First-principles data

compound, space group, theory, calculated band gap [eV]
Na2Cu2ZrS4, C2/m, HSE06, 0.92